Simulation summary

| formula | space group | case | functional | remark | result |
|---|---|---|---|---|---|
| Si-I | - | (Au$_\text{Si}$–H$_\text{i}$) defect complex, charge +1, spin 1/2, about C1 symmetry, nucleus: Si with 4 Si at 2.35 to 2.36 Å, 3.78 Å from the atom with the most spin | HSE06 hybrid DFT | the isotropic part lacks core polarization | isotropic ²⁹Si hyperfine coupling a -14.8 MHz; axial ²⁹Si hyperfine coupling b (A∥ = a + 2b) -4.30 MHz |
| clean ruthenium (0001) surface | - | reaction [C5H7O2]* + HfCp2Cl2 → Cl* + [C5H7O2]Hf(C5H5)2Cl* (HfCp2Cl2 = dichlorobis(cyclopentadienyl)hafnium) at a full inhibitor layer of acetylacetone (enol) (bound by Hacac → C5H7O2* + ½ H2; 2.5 per nm²), 1.57 nm² surface unit cell, gas-phase pressure of 10 Pa | transition-state theory on optB88-vdW//r2SCAN+rVV10 | not checked against measurements; an unconfirmed saddle; with estimated vibrations | Arrhenius activation energy of the reaction from the adsorbed state (250 °C) 0.98 eV; log10 of the rate constant of the reaction from the adsorbed state in s⁻¹ (250 °C) 2.2; log10 of the reverse rate constant in s⁻¹ (250 °C) 0.4; log10 of the forward rate per site in s⁻¹, ignoring the reverse reaction (250 °C) -1.7 |
| gas-phase dissociative ionization e⁻ + GeMe(NH2)2 → Ge(NH2)2 + CH3⁺ + 2 e⁻ | - | - | ωB97M-V//ωB97X-D3(BJ) | not checked against measurements | thermochemical threshold energy at 0 K 10.71 eV |
| La- and Ta-codoped o-Hf$_{0.5}$Zr$_{0.5}$O$_{2}$ (Pca2₁), La at 12.5% and Ta at 12.5% of the cation sublattice | - | mechanically free, single Hf$_{12}$Zr$_{12}$La$_{4}$Ta$_{4}$O$_{64}$ SQS, monodomain, long axis as 1, polarization as 3, sign of P taken from the fluorite reference | r2SCAN+rVV10 | not checked against measurements; the polar phase is strongly distorted | elastic constant C44 65 GPa; elastic constant C55 26 GPa; elastic constant C66 69 GPa |
| zinc-blende GaAs | F-43m | I on As's site, charge +2, no free-carrier scattering | HSE06 (partly with r2SCAN force constants) + T-matrix and Boltzmann transport | the same calculation in r2SCAN missed its lab check on dopants that give free carriers; the defect's scattering is probably a little low | lattice thermal conductivity at 300 K (1e17 defects/cm³) 46.1 W/(m K); lattice thermal conductivity at 300 K (1e18 defects/cm³) 45.5 W/(m K); lattice thermal conductivity at 300 K (1e19 defects/cm³) 40.5 W/(m K); lattice thermal conductivity at 300 K (1e20 defects/cm³) 24.4 W/(m K); lattice thermal conductivity at 300 K (1e21 defects/cm³) 9.71 W/(m K) |
| Ni5Al3 | Cmmm | 0.2 at.% excess Al, with the a axis shorter than b | RPBE + dilute-defect thermodynamics | the same calculation in r2SCAN missed its lab check on diffusion in compounds; a lower path may exist; a lower form of the defect may exist | effective activation energy at 300 °C of diffusion by the Ni antisite-vacancy pair, formation plus migration (along b) 4.26 eV |
| the gas-phase reaction BH2(NEtMe) → BH3 + MeN=CHMe | - | - | ωB97M(2)//PBE0-D3(BJ) | not checked against measurements; the saddle lies below the separated products | activation enthalpy at 298 K (one step) 210.6 kJ/mol |
| O vacancy in low-density a-InGaZnO$_{4}$ (density 4.75 g/cm³) | - | mean value over the sites | r2SCAN + transition-state theory | a learned potential made the glass; not checked against measurements | log10 of the lowest-barrier hop's rate per second (charge +2, the vacancy moves, at 100 °C) 3.8; log10 of the lowest-barrier hop's rate per second (charge +2, the vacancy moves, at 250 °C) 6.5; log10 of the lowest-barrier hop's rate per second (charge +2, the vacancy moves, at 400 °C) 7.9 |
| SiO$_{2}$/Si(001) interface | - | Si atom (bonded to 1 F at 1.61 Å and 3 Si at 2.33 to 2.43 Å; bonded to the added F; 0.8 Å into the Si from the interface) at a Si dangling bond (backed by three Si) with added F (charge 0; at the interface) in a stack | HSE06 hybrid DFT | one small model of the interface | intrinsic-atomic-orbital (IAO) charge of Si (ground state) 0.62 e |
| clean tungsten (110) surface | - | tetrakis(dimethylamido)hafnium adsorbed on a full inhibitor layer of methoxytrimethylsilane (bound by SiMe3(OMe) → SiC4H11O* + ½ H2; 2.7 per nm²), 1.48 nm² periodic slab model | optB88-vdW//r2SCAN+rVV10 | not checked against measurements | molecular adsorption energy (negative if bound) -0.80 eV |
| clean molybdenum (110) surface | - | reaction Ru(EtCp)2 → C14H17Ru* + H* (by C-H scission; Ru(EtCp)2 = bis(ethylcyclopentadienyl)ruthenium) at a full inhibitor layer of butanethiol (bound by BuSH → C4H9S* + ½ H2; 5.9 per nm²), less one molecule per cell,, 1.54 nm² surface unit cell, gas-phase pressure of 10 Pa | transition-state theory on optB88-vdW//r2SCAN+rVV10 | not checked against measurements; an unconfirmed saddle; assumes that the H is carried off; the inhibitors move aside, over an unknown barrier; with estimated vibrations | log10 of the net rate per site in s⁻¹, ignoring competing reactions (150 °C) -9.5; log10 of the net rate per site in s⁻¹, ignoring competing reactions (250 °C) -8.0; log10 of the net rate per site in s⁻¹, ignoring competing reactions (350 °C) -6.9 |
| gas-phase reaction ZnMe(NHiPr) → ZnMe(NH2) + propene | - | - | CCSD(T)//PBE0-D3(BJ) | not checked against measurements | reaction enthalpy at 298 K 64.7 kJ/mol |
| outward diffusion of O at the Al-terminated θ-CuAl2(001) surface | - | the most weakly bound atom of an adsorbed layer of 9.6 O atoms/nm² (7 per cell), with the others left on the surface, from its most stable site up to 2.15 Å deep to that on the surface | r2SCAN+rVV10 + harmonic transition-state theory on rescaled rev-vdW-DF2 geometries and vibrations | not checked against measurements; the layer reconstructs the surface, and other reconstructions may be lower; a host atom moved far off its site; a whole plane shifted sideways, so it may depend on the slab's size | log10 of the rate constant in s⁻¹ (200 °C) 3.5; log10 of the rate constant in s⁻¹ (300 °C) 5.2; log10 of the rate constant in s⁻¹ (400 °C) 6.4 |
| OH-terminated m-HfO$_{2}$($\bar{1}$11) (terminal OH: 2.3 nm⁻², bridging OH: 2.3 nm⁻²) | - | surface Hf atom (bonded to 6 O, and to O of the adsorbate; 1.6 Å below the adsorbate-free surface's top heavy atom; one of 2 alike) beside the adsorbed product of the step O-H* + Ti(OiPr)4 → O-Ti(OiPr)3* + iPrOH, adsorbed at an areal density of 0.76/nm² | r2SCAN on r2SCAN+rVV10 geometries | the product may have lower forms | Bader charge of Hf (ground state) 2.67 e; Bader charge of Hf (with the core hole, counting its charge) 2.83 e |
| gas-phase ion-pair formation e⁻ + IrMeF2 → IrMeF⁺ (rearranged) + F⁻ + e⁻ | - | - | r2SCAN-D4//ωB97X-D3(BJ) | not checked against measurements | thermochemical threshold energy at 0 K 9.83 eV |
| amorphous GaZnO_x (Ga/Zn = 1/1) | - | Ga atom (bonded to 4 O at 1.83 to 1.92 Å) (the higher in coupling of 2 such), defect-free, melt-quenched sample 2 | HSE06 on r2SCAN geometries | such values missed their lab check; a learned potential made the glass | quadrupole coupling C_Q of ⁷¹Ga 19.2 MHz |
| gas-phase dissociative electron attachment e⁻ + GaMe2(NC4H8) → GaMe(NC4H8)⁻ + CH3 | - | ligand: pyrrolidino | PBE0-D3(BJ)//ωB97X-D3(BJ) | not checked against measurements | thermochemical threshold energy at 0 K 1.98 eV |
| In2O3 (Ia-3) with F on 4.17% of the O sites (1.9×10²¹ cm⁻³) | - | periodic array of neutral dopants, at the undoped r2SCAN lattice, no spin-orbit coupling | TASK on r2SCAN geometries | not checked against measurements | Fermi level above the conduction band edge (undoped host with as many electrons in jellium) 1.611 eV |
| rutile TiO2 with 1 Zr for Ti in 8 formula units | - | (110) film at +2% biaxial strain, space group Cm, the ideal rutile cell's axes a ≤ b | DFT-LDA | not checked against measurements; functionals disagree on how polar it is; for one orientation of the dopants; the cell is polar, so this may be a frozen ferroelectric's response; its symmetry isn't settled; undoped rutile TiO2 comes out much too soft; includes local shifts around the defects | ionic polarization from formal charges 2.2 μC/cm² |
| breithauptite (NiSb) | - | - | r2SCAN meta-GGA | not checked against measurements | squared Drude plasma energy (along a) 43.2 eV²; squared Drude plasma energy (along c) 37.7 eV² |
| MoSi2 | - | (4 3 -1) surface, C11b structure, unreconstructed, vicinal to (110), third lowest-energy edge termination in PBEsol at midway chemical potentials, whose least coordinated atom is Mo with 5 neighbours, with 1 fewer Si atom per period than the crystal and its terraces would have | LDA on rescaled PBEsol geometries | not checked against measurements | work function 4.17 eV |
| reaction cyclo[CH(SiH3)CHCHCHCH]* → cyclo[CH(SiH2)CHCHCHCH]* + H* on Si/Ti-terminated C54-TiSi2(131) (axes a < b < c) | - | - | optB88-vdW//rev-vdW-DF2 | the same calculation in rev-vdW-DF2 missed its lab check | activation barrier from the adsorbed reactant 0.08 eV; energy of the transition state relative to the gas-phase reactant -2.11 eV |
| the reaction CHC(O)CHCO* → OCCHCO* + CH* on Co(0001) | - | - | harmonic transition-state theory on r2SCAN+rVV10//rev-vdW-DF2 | the same calculation in rev-vdW-DF2 missed its lab check on barriers | log10 of the forward rate constant in s⁻¹ (200 °C) 9.7; log10 of the forward rate constant in s⁻¹ (300 °C) 10.4; log10 of the forward rate constant in s⁻¹ (400 °C) 10.8; log10 of the backward rate constant in s⁻¹ (300 °C, per site at unit coverages) 9.1 |
| the reaction RuF5* + AlCl2* → RuF4* + AlCl2F* on Al-terminated RuAl(100) | - | - | RPBE//rev-vdW-DF2 | - | activation barrier from the separately adsorbed reactants 0.72 eV |